single Cr adatom on suspended graphene with one C vacancy, biaxially stretched by 4%
functional: HSE06+rVV10 on r2SCAN+rVV10 geometries
remark: the same calculation in r2SCAN+rVV10 missed its lab check
E_ads at the most favorable site, referenced to the isolated atom, positive for binding: 6.61 eV
energy at the top of the pass-through barrier, relative to the atom far from the sheet: -4.92 eV
ΔE_min (ref. adatom on pristine sheet): -6.18 eV
energy change from an adatom on the pristine sheet to the transition state for crossing the sheet: -4.50 eV

amorphous Ga-Zn oxide (Ga:Zn = 1:5), Ga atom (neighbours O at 1.83, 1.83 and 1.87 Å; H at 1.61 Å; nearest metal Zn at 2.89 Å; 1.61 Å from the defect) at interstitial H (charge -1; as H on metal; nearest metals Ga at 1.6 Å, Zn at 2.0 Å, Zn at 2.8 Å, Zn at 2.9 Å and Zn at 3.1 Å)
functional: r2SCAN ΔSCF
remark: not checked against measurements; a learned potential made the glass; usually not the lowest form at this charge; includes a lasting rearrangement of the glass; without the cell's charged background, about 0.2 eV higher per unit of positive charge
ΔE_B(Ga 2p) with respect to the pristine-film Ga average: -0.29 eV

amorphous SiO2 with 4.1 OH per nm², MoCl5 adsorbed on a full inhibitor layer of CF3COOH (bound by CF3COOH + OH* → C2O2F3* + H2O; 3.4 per nm²), less one molecule per cell,, 1.45 nm² cell
functional: transition-state theory on r2SCAN+rVV10
remark: not checked against measurements; one patch of a glass that a learned potential made; the slab has a lower form; with estimated vibrations
Arrhenius activation energy of molecular desorption at 400 °C: 0.59 eV
lg(A/s⁻¹) for desorption of the undissociated molecule, T = 400 °C: 16.5
250 °C rate constant for desorption as the intact molecule, as log10(k/s⁻¹): 10.9
400 °C rate constant for desorption as the intact molecule, as log10(k/s⁻¹): 12.2
550 °C rate constant for desorption as the intact molecule, as log10(k/s⁻¹): 12.9

amorphous HfO2 with 6.7 OH per nm², reaction O-H* + MoO2Cl2 → O-MoO2Cl* + HCl at a full inhibitor layer of (dimethylamino)trimethylsilane (bound by SiMe3(NMe2) + H* → SiC3H9* + C2H7N; 2.5 per nm²), 1.19 nm² cell
functional: HSE06-D3(BJ)//r2SCAN+rVV10
remark: not checked against measurements; one patch of a glass that a learned potential made
overall reaction energy, separated reactants to separated products: -0.64 eV

the (31-42) twin boundary in hcp Re
functional: r²SCAN
remark: may depend on the cell's size
radius of the largest interstitial hole, to the nearest nucleus: 2.23 angstrom

a-In–Ga–Zn–O with cation ratio In:Ga:Zn = 2:2:1, Ga atom (bonded to 5 O; 2.70 Å from the defect) at interstitial H (charge -1; as a hydroxyl; nearest metals Zn at 2.3 Å, Zn at 2.4 Å, Ga at 2.7 Å, Zn at 2.7 Å and Ga at 2.7 Å)
functional: LAK on r2SCAN geometries
remark: such values missed their lab check; a learned potential made the glass; the structure isn't a minimum in HSE06; metals trap two of the electrons, and in HSE06 such forms are almost never as stable as charge +1; the sign means little, as η is near 1
nuclear quadrupole coupling constant C_Q of ⁷¹Ga: -21.2 MHz

scandium interstitial in amorphous Si3N4, q = +3 e, Fermi level in mid-gap, arithmetic mean over the global-minimum sites of the cells
functional: r²SCAN
remark: not checked against measurements; a learned potential made the glass; the guest binds to a flaw of the glass in some cells; the glass settled further in some cells
insertion energy relative to bulk Sc: -0.33 eV
solution energy with a gas-phase Sc atom as reference: -4.34 eV

rearranged bare β-Si3N4(0001) after 3-for-1 replacement of nitrogen by chlorine (1.3 N replaced per nm²), reaction N(surface) + 3/2 Cl2(g) → 3 Cl(surface) + 1/2 N2(g), in-plane supercell area: 1.50 nm2
functional: HSE06//r2SCAN+rVV10
remark: not checked against measurements; a rebuilt layer, which a real surface needn't reach; its edge-sharing tetrahedra may be unusually reactive
mean reaction energy between zero coverage and this coverage: -8.82 eV